First-principles data

According to r2SCAN+rVV10, a film of Zr₂Ni(101) [I4/mcm] on 4H SiC(11-20) has a minimum interfacial distance of 2.07 Å and an interface dipole barrier of -1.28 eV.

According to r2SCAN+rVV10 with HSE06 band edges, a bilayer with MoSi₂N₄ on top of WTeSe has a CBM of MoSi₂N₄ relative to WTeSe of 0.294 eV.

At the r²SCAN level, largely disordered Au3Lu on amorphous HfO2 with 4.5 O/nm² between them (remark: a learned potential made the glass; this method failed its lab check) shows an eWF of 4.764 eV.

According to r2SCAN+rVV10, Pm-3m BaNbO3(100) on P-3m1 CaZn2P2(0001) (remark: this method failed a lab check: work of separation) has a work of separation of 0.94 J/m2.

At the r2SCAN+rVV10 level, a film of KBrO₃(11-20) [R3m] on FeSi₂(010) [Cmce] shows a work of separation of 2.74 J/m2, a minimum interfacial distance of 1.55 Å and an interface dipole barrier of 0.34 eV.

According to r2SCAN+rVV10, the Au(111)–MgSiN₂(100) interface has an interface distance d_int of 2.29 Å.

At the r2SCAN+rVV10 with HSE06 band edges level, a GeSb₂Te₄(0001) [R-3m]/HfO₂(101) [P4₂/nmc] stack shows a VBM of GeSb₂Te₄ relative to HfO₂ of 3.67 eV.

According to r2SCAN+rVV10 with HSE06 band edges, MgPd(110) [Pm-3m] on top of KPrO₂(10-14) [R-3m] (remark: this method failed a lab check: a barrier's change between two metals on one substrate; 4f levels left out) has an n-type SBH of 2.13 eV and a p-type SBH of 2.89 eV.

According to r2SCAN+rVV10, a film of LiPd(10-11) [P-6m2] on MgI₂(0001) [P-3m1] (remark: this method failed a lab check: work of separation) has a work of separation of 0.30 J/m2.

According to r2SCAN+rVV10, P63/mmc WSe2(0001) on I-42m Cu2ZnSiTe4(110) has a work of separation of 0.22 J/m2, a minimum interfacial distance of 2.48 Å and an interface dipole barrier of -0.57 eV.

At the r2SCAN+rVV10 level, a film of HfZrO₄(001) [P-1] on W(100) [Im-3m] (remark: this method missed its lab check) shows an out-of-plane static dielectric constant of the film of 15.4.

According to HSE06 with spin–orbit coupling, the interface of In₀.₅₆₂₅Al₀.₂₅Ga₀.₁₈₇₅As with GaAs₁₋ₓSbₓ (x = 0.5625), pseudomorphic on GaAs₀.₄₃₇₅Sb₀.₅₆₂₅(001) has a CBM of GaAs₀.₄₃₇₅Sb₀.₅₆₂₅ relative to In₀.₅₆₂₅Al₀.₂₅Ga₀.₁₈₇₅As of 0.275 eV, a VBM of In₀.₅₆₂₅Al₀.₂₅Ga₀.₁₈₇₅As relative to GaAs₀.₄₃₇₅Sb₀.₅₆₂₅ of -0.558 eV, a calculated band gap of In₀.₅₆₂₅Al₀.₂₅Ga₀.₁₈₇₅As of 0.959 eV and a calculated band gap of GaAs₀.₄₃₇₅Sb₀.₅₆₂₅ of 0.675 eV.

According to r²SCAN, a RhIn/AlGaN₂(0001) Schottky contact has an energy per unit interface area of 1.88 J/m2.

At the r2SCAN with HSE06 band edges level, a HfN/GaAs(110) Schottky contact (remark: this method failed a lab check: a barrier's change between two contacts on one III–V crystal; this method failed a lab check: a barrier's change between two nitrides or other such compounds on Si or Ge) shows an n-type SBH of 0.77 eV and a p-type SBH of 0.45 eV.

At the r2SCAN+rVV10 level, R-3c Ba3W2O9(01-12) on P42/nmc ZrO2(100) shows a work of separation of 0.85 J/m2, a minimum interfacial distance of 2.15 Å and an interface dipole barrier of -0.33 eV.

According to r2SCAN+rVV10 with HSE06 band edges, an YOF(0001) [R-3m]/ZnS(111)A [F-43m] stack has a VBM of YOF relative to ZnS of -1.90 eV and a CBM of YOF relative to ZnS of 1.36 eV.

According to r2SCAN+rVV10, the Hf(0001)–quartz-structured SiO₂(0001) interface (remark: this method failed its lab check) has a work of separation of 0.24 J/m2, a work of adhesion (capped at twice the metal surface energy) of 0.24 J/m2 and a contact angle θ of 153 °.

According to r2SCAN+rVV10, the Re(0001)–rutile-structured TiO₂(101) interface (remark: this method failed a lab check: a work of adhesion's change between two substrates) has a work of separation of 1.69 J/m2, a work of adhesion (capped at twice the metal surface energy) of 1.69 J/m2 and a contact angle θ of 118 °.

At the r2SCAN+rVV10 with HSE06 band edges level, CuTe(001) [Pmmn] on top of Bi₂O₂Se(101) [I4/mmm] (remark: this method failed a lab check: a barrier's change between two metals on one substrate) shows a p-type SBH of 0.31 eV.

At the r²SCAN level, a HfH₂/AlP(110) Schottky contact shows an energy per unit interface area of 0.88 J/m2.

At the r2SCAN+rVV10 with HSE06 band edges level, TiIr₃(110) [Pm-3m] on top of MgAl₂O₄(110) [Fd-3m] (remark: this method failed a lab check: a barrier's change between two metals on one substrate) shows an n-type SBH of 3.59 eV and a p-type SBH of 3.68 eV.

At the r2SCAN+rVV10 with HSE06 band edges level, a bilayer with In2Se3-tet on top of MoSSe (remark: this method failed a lab check: barrier for holes) shows a VBM of MoSSe relative to In₂Se₃-tet of -0.096 eV.

According to HSE06 with spin–orbit coupling, Al0.8125Ga0.1875Sb/AlSb on InAs0.8125Sb0.1875(001) has a CBM of AlSb relative to Al₀.₈₁₂₅Ga₀.₁₈₇₅Sb of 0.016 eV, a VBM of Al₀.₈₁₂₅Ga₀.₁₈₇₅Sb relative to AlSb of 0.097 eV, a calculated band gap of Al₀.₈₁₂₅Ga₀.₁₈₇₅Sb of 1.423 eV and a calculated band gap of AlSb of 1.536 eV.

According to r2SCAN with HSE06 band edges, a Ca/GaN(000-1) Schottky contact (remark: this method failed its lab check) has an n-type SBH of 0.69 eV and a p-type SBH of 2.46 eV.